DFT results

trigonal SrGaPO (P3m1) / DFT (PBEsol) / average volume per atom: 19 A^3/atom
trigonal InGa7Se6S2 (P3m1), at 1.5 GPa / DD-r2SCANH / computed minimum direct band gap: 2.075 eV
tetragonal TiIr (P4/mmm) / DFT (PBEsol) / basal-plane ρλ: 7.030 10⁻¹⁶ Ω m² / ρ_0λ along c: 5.007 10⁻¹⁶ Ω m²
low-cristobalite AlPO4 / HSE06 hybrid DFT / computed minimum direct band gap: 7.370 eV / energy relative to the Cmcm phase: -103.4 meV per atom